First-principles data

LuIn2Bi2As [P-6m2] was studied in PET-MAD-S 1.6 (machine-learned potential), where its cell volume per atom equals 36.0 Å3/atom.
Within DFT (PBE), defect chalcopyrite Al$_2$CdTe$_4$ [I$\bar{4}$, tetragonal] (uniaxial [100] strain of +2%, laterally clamped) is found to have an energy relative to the unstrained structure of 1.617 meV per atom and an axial stress under uniaxial loading (tensile positive) of 0.758 GPa.